Computed values

amorphous indium gallium zinc oxide with an atomic ratio of In:Ga:Zn = 3:2:1, In atom (bonded to 6 O; 3.83 Å from the defect) at an O vacancy holding one H (charge +1; as H on metal; the missing O was bonded to 2 In and 1 Ga; nearest metals In at 1.9 Å, In at 2.1 Å, Ga at 2.7 Å, Ga at 3.1 Å and Ga at 3.4 Å) / r2SCAN (remark: not checked against measurements; a learned potential made the glass; without the cell's charged background, about 0.2 eV higher per unit of positive charge; with the core hole its sign may differ) / initial-state In 1s binding-energy shift (relative to its element's mean in the defect-free film): 0.05 eV / initial-state In 1s binding-energy shift (relative to the same atom without the defect): 0.00 eV